Computed values

crystal & space group & system & functional & remark & average electron effective mass [m₀] \\
\hline
C2H18HgN2O12S2 & P-1, #2 & at 1 GPa & r2SCAN+rVV10+SOC & - & 1.31 \\
CClN & Pmmn, #59 & at 1.5 GPa & rVV10 & - & 0.81 \\
Hg3STe2 & P1, #1 & - & GGA-PBEsol & - & 0.52 \\
Li2Lu2Pd2PbSi & R3m, #160 & - & r²SCAN & - & 0.36 \\
CuAs2O4 & P42/mbc & - & rev-vdW-DF2 & doubtful & 2.22 \\
theta-Al2O3 & - & +2.25% shear strain between [100] and [010] & mBJ & doubtful: the differences between the cells may be largely numerical noise or rounding & 0.43 \\
CsMg3CdP3 & Pmm2 & - & mBEEF & - & 0.39 \\
Mg2SnO4 & C2/m, #12 & +1.5% uniaxial strain along [100] & GGA-PBEsol & - & 0.29 \\